DFT results

We ran r2SCAN+rVV10 on CuTlSe (space group P4/nmm, tetragonal) and found that its bulk modulus is 36 GPa.
When C3H3N7S3 (space group P-1, triclinic) (at a pressure of 4.5 GPa) is calculated with r2SCAN+rVV10, the volume is 11.1 Å^3/atom.
We ran HSE06 hybrid DFT on Cs3SO4H (space group P-43m) and found that its volume is 24.1 Å^3/atom.
When In3ZnRh2Y3 (space group P-62m, hexagonal) is calculated with PET-OMat-S (machine-learned potential), the formation energy is -0.65 eV per atom.